DFT results

| compound | space group | functional | result | measured |
|---|---|---|---|---|
| orthorhombic TaLaO₄ | - | DFT-PBE | calculated lowest direct bandgap 3.64 eV | - |
| RaThF₆ (radium thorium fluoride) | No. 167 | DFT-HSE06 | calculated lowest direct bandgap 8.35 eV | - |
| Na₅LiO₆ | No. 187 | DFT-HSE06 | calculated lowest direct bandgap 3.75 eV | - |
| SiC | No. 31 | DFT-PBE | calculated lowest direct bandgap 2.74 eV | SiC (3C, F-43m): smallest direct gap = 6.0 eV (298 K) |
| InCl (indium chloride) | No. 63 | DFT-HSE06 | calculated lowest direct bandgap 1.57 eV | - |
| NaCrO₅S | No. 15 | r2SCAN+U | calculated lowest direct bandgap 1.59 eV | - |
| CsBiHf₂O₆ (cesium bismuth hafnium oxide) | No. 31 | DFT-r2SCAN | calculated lowest direct bandgap 4.48 eV | - |
| Sb₂O₃ | No. 56 | DFT-HSE06 | calculated lowest direct bandgap 3.00 eV | optical gap = 3.3 eV (orthorhombic) |
| orthorhombic perovskite CaKCl₃ | - | DFT-HSE06 | calculated lowest direct bandgap 7.09 eV | - |
| Ba2CaMoO6 | Fm-3m | DFT-HSE06 | calculated lowest direct bandgap 3.53 eV | - |
| KICl₂ | No. 38 | DFT-HSE06 | calculated lowest direct bandgap 3.30 eV | - |
| Cs2NaSb | P63/mmc | BEEF-vdW | calculated lowest direct bandgap 0.40 eV | - |
| BaLaCuTe3 | Cmcm | DFT-HSE06 | calculated lowest direct bandgap 1.64 eV | - |
| ZrIBr₂ | No. 59 | DFT-HSE06 | calculated lowest direct bandgap 1.09 eV | - |
| Rb2NiPdF6 | I4/mmm | r2SCAN+U | calculated lowest direct bandgap 2.34 eV | - |
| MnBa₂Li₂O₄F₃ | No. 113 | DFT-r2SCAN | calculated lowest direct bandgap 2.16 eV | - |
| Y₂Te₃ (yttrium telluride) | No. 166 | DFT-HSE06 | calculated lowest direct bandgap 2.28 eV | - |
| LuCuZn₃Te₅ (lutetium copper zinc telluride) | No. 156 | DFT-HSE06 | calculated lowest direct bandgap 1.94 eV | - |
| CuAuI₄ (copper gold iodide) | No. 13 | DFT-HSE06 | calculated lowest direct bandgap 0.59 eV; density 5.22 g/cm^3; E_compound − E_competing phases 21 meV/atom | - |
| Li3SCl | R-3m | DFT-HSE06 | calculated lowest direct bandgap 5.48 eV | - |
| Ba₂LaTaO₆ (barium lanthanum tantalum oxide) | No. 12 | DFT-r2SCAN | calculated lowest direct bandgap 4.24 eV | - |
| K2TiF6 | Fm-3m | DFT-HSE06 | calculated lowest direct bandgap 7.41 eV; density 2.65 g/cm^3; E_compound − E_competing phases 29 meV/atom | K2TiF6 (trigonal, P-3m1): density = 3.012 g/cm³ (288 K) |
| CoF₃ (cobalt fluoride) | No. 74 | r2SCAN+U | calculated lowest direct bandgap 2.32 eV | - |
| WB₂PS₃ | No. 164 | DFT-HSE06 | calculated lowest direct bandgap 1.78 eV | - |